Calculated properties

[DFT-r2SCAN] HfZn₃ (R3̄m, No. 166): average Hf Bader charge = 1.39 e, average Zn Bader charge = -0.46 e
[DFT-r2SCAN] LiTh₂Ir₄Si₃ (P4̄m2, No. 115): average Li Bader charge = 0.83 e, average Th Bader charge = 1.94 e, average Ir Bader charge = -1.75 e, average Si Bader charge = 0.77 e
[DFT-r2SCAN] V₄GaSnN₂ (P6̄m2, No. 187): average V Bader charge = 1.23 e, average Ga Bader charge = -0.73 e, average Sn Bader charge = -0.65 e, average N Bader charge = -1.77 e
[DFT-r2SCAN] Mg₃AgAu₁₂ (P4/mmm, No. 123): average Mg Bader charge = 1.65 e, average Ag Bader charge = 0.27 e, average Au Bader charge = -0.44 e
[DFT-r2SCAN] YPaV2O8 (I-4m2): average Y Bader charge = 2.31 e, average Pa Bader charge = 2.99 e, average V Bader charge = 2.09 e, average O Bader charge = -1.19 e
[DFT-r2SCAN] Fe₃GaGe₂ (P6/mmm, No. 191): average Fe Bader charge = 0.07 e, average Ga Bader charge = 0.14 e, average Ge Bader charge = -0.17 e
[r2SCAN+U+rVV10] CrGe2F6 (C2/c): average Cr Bader charge = 1.58 e, average Ge Bader charge = 1.51 e, average F Bader charge = -0.77 e
[DFT-r2SCAN] CaCuZn₄ (Pmma, No. 51): average Ca Bader charge = 1.36 e, average Cu Bader charge = -0.57 e, average Zn Bader charge = -0.20 e
[DFT-r2SCAN] Zr₃ZnC (Cmmm, No. 65): average Zr Bader charge = 1.26 e, average Zn Bader charge = -1.47 e, average C Bader charge = -2.28 e
[DFT-r2SCAN] Ru₂FeSn (Fm3̄m, No. 225): average Ru Bader charge = -0.62 e, average Fe Bader charge = 0.65 e, average Sn Bader charge = 0.60 e
[r2SCAN+U+rVV10] TlFe₂AuI₈ (C2/m, No. 12): average Tl Bader charge = 0.64 e, average Fe Bader charge = 1.11 e, average Au Bader charge = 0.14 e, average I Bader charge = -0.37 e
[DFT-r2SCAN] HfRuIrGa (F4̄3m, No. 216): average Hf Bader charge = 1.74 e, average Ru Bader charge = -0.75 e, average Ir Bader charge = -1.48 e, average Ga Bader charge = 0.49 e
[r2SCAN+rVV10] Ba₂AlSnS₅ (Cmc2₁, No. 36): average Ba Bader charge = 1.48 e, average Al Bader charge = 2.32 e, average Sn Bader charge = 1.32 e, average S Bader charge = -1.32 e
[DFT-r2SCAN] Ni4GeSi3 (Pm): average Ni Bader charge = -0.42 e, average Ge Bader charge = 0.18 e, average Si Bader charge = 0.49 e
[DFT-r2SCAN] Eu₅Cr₂O₁₂ (C2/m, No. 12): average Eu Bader charge = 2.08 e, average Cr Bader charge = 2.11 e, average O Bader charge = -1.22 e
[r2SCAN+rVV10] Cs₂U₂S₅ (Cmce, No. 64): average Cs Bader charge = 0.79 e, average U Bader charge = 2.10 e, average S Bader charge = -1.15 e